Within learned potential, on a structure that it relaxed and DFT didn't, YRu₂Si₂(0 0 1) surface (I4/mmm, no. 139) is found to have a MLIP adsorption energy of CO at the MLIP-relaxed geometry, without DFT relaxation of -0.57 eV. CsCl-type cadmium(II) oxide was studied in HSE06 with spin-orbit coupling, where its calculated energy band gap equals 0.00 eV. Measurements on CdO (Fm-3m) find an optical gap of 2.2 eV. Within r2SCAN+rVV10, SrGa2As2 (P2/m) is found to have an E_form of -0.79 eV/atom. Within r2SCAN+rVV10, chromium tritelluride (P2₁/c, no. 14) is found to have a maximum on-site magnetic moment of 3.13 Bohr magnetons, a magnetization of 0.00 T and an E(lowest non-FM order) − E(FM) of -1 meV per magnetic atom. Mo6Ni7 (R-3m) was studied in r²SCAN, where its mass per unit volume equals 9.96 g/cm³, its energy relative to competing phases equals 34 meV per atom, its cohesion energy equals 5.11 eV/atom and its total density of states (TDOS) at EF equals 0.97 per eV per atom. Co₂AuTe₄ (C2/m, no. 12) was studied in r2SCAN+rVV10, where its E_form equals -0.04 eV/atom. B2 CaCd(1 1 0) surface was studied in r2SCAN+rVV10, where its surface energy equals 0.80 J/m2. Within r2SCAN+rVV10, a neutral Zn vacancy defect in ZnBe₃Te₄ (I4̄2m, no. 121) (Zn-rich) is found to have an E_f of 2.67 eV.